We ran r²SCAN+rVV10 on ZnNi2Br6 (P-31m, No. 162) (with the lattice vectors of CdNi2Br6) and found that its K0 is 19 GPa.
We ran PET-OMat-S (machine-learned potential) on Ti2MnNi2CoAl2 (P-4m2, No. 115) and found that its K0 is 172 GPa.
When La2SiO2 (I4/mmm, No. 139) is calculated with DFT (PBEsol), the K0 is 59 GPa.
We ran vdW-DF-C09 on Ba2Sr2SiGe (P-4m2) and found that its K0 is 28 GPa.
We ran DFT (PBEsol) on SrScS2 (R-3m, No. 166) (with the lattice vectors of CaScS2) and found that its K0 is 111 GPa.
We ran PET-OMat-S (machine-learned potential) on TaAuGa2 (P4/mmm) and found that its K0 is 141 GPa.
When CoGe (P63/mmc) (started as P63/mmc) is calculated with DFT (PBEsol), the K0 is 176 GPa.
We ran DFT (PBEsol) on Sc2SbS (R-3m, No. 166) (with the lattice vectors of Sc2BiS) and found that its K0 is 76 GPa.
We ran PET-OMat-S (machine-learned potential) on C15 HfFe2 (Fd-3m) and found that its K0 is 114 GPa.
We ran rVV10 on HfVSe2Te2 (Cm, No. 8) and found that its K0 is 34 GPa.
When Rb3CoH6 (Fm-3m, No. 225) is calculated with DFT-LDA, the K0 is 30 GPa.
When NaHoO2 (R-3m, No. 166) is calculated with DFT (PBEsol), the K0 is 87 GPa.
When Sc5Sb4Se (I4/m, No. 87) is calculated with PET-OMAD-S (machine-learned potential), the K0 is 70 GPa.
We ran HSE06 hybrid DFT on VPt3 (Pm-3m) and found that its K0 is 240 GPa.
When CaF2 (Pnma, No. 62) is calculated with DFT-LDA, the K0 is 104 GPa. As measured, it has a bulk modulus of 74 GPa (α-PbCl2 type, high-pressure phase, extrapolated to zero pressure).
We ran DFT (PBEsol) on InAl3As4 (I4/mmm, No. 139) and found that its K0 is 84 GPa.
We ran DFT (PBEsol) on Hf3TiFe4 (P4/mmm, No. 123) and found that its K0 is 192 GPa.
When PbSn5S6 (C2/m, No. 12) is calculated with PET-OMAD-S (machine-learned potential), the K0 is 60 GPa.
We ran DFT (PBEsol) on La3Au3Bi2AsH3 (R3, No. 146) and found that its K0 is 76 GPa.
When MgPbSnS3 (P3m1, No. 156) is calculated with DFT (PBEsol), the K0 is 65 GPa.
When MgK2SiTeSe3 (Cm, No. 8) is calculated with PET-OMat-S (machine-learned potential), the K0 is 19 GPa.
When VFeCoPd (Pmmm, No. 47) is calculated with PET-OMat-S (machine-learned potential), the K0 is 160 GPa.
When Rh5InAl4 (P4/mmm, No. 123) is calculated with r2SCAN meta-GGA, the K0 is 201 GPa.
We ran EAM (force field) on FeCo2Pd (P3m1, No. 156) and found that its K0 is 164 GPa.
When B4N3P (Amm2, No. 38) is calculated with GFN1-xTB (tight binding), the K0 is 287 GPa.
When InAl2Ga2Sb5 (Cc) is calculated with PET-OMat-S (machine-learned potential), the K0 is 43 GPa.
We ran r2SCAN meta-GGA on CdGeS2 (P4/mmm, No. 123) (with the lattice vectors of MgGeS2) and found that its K0 is 103 GPa.
When MgHgS2 (Cm, No. 8) is calculated with PET-OMat-S (machine-learned potential), the K0 is 52 GPa.
When Gd2MoO6 (I-42m) is calculated with PET-OMat-S (machine-learned potential), the K0 is 113 GPa.
When SiSn (P-4m2, No. 115) is calculated with GFN1-xTB (tight binding), the K0 is 69 GPa.
When MnB2GeO6 (R-3, No. 148) (moments aligned ferromagnetically) is calculated with DFT (PBEsol), the K0 is 163 GPa.
When ScIrCoGe (F-43m, No. 216) (with the lattice vectors of ScIrCoSn) is calculated with r2SCAN meta-GGA, the K0 is 98 GPa.